{"formula": "Si(111), with one H on each top Si atom, then modified (added H: 5.2 per nm²)", "case": "recoil ejection of H from the surface, kick along the outward normal to the H atom, which has 1 H-Si bond to the surface and is outermost, 1.15 nm² cell at 0 K", "xc": "r²SCAN", "remark": "this method missed its lab check on differences between elements' cohesive energies", "E_removal (neutral H to infinite separation, unrelaxed) [eV]": 3.82}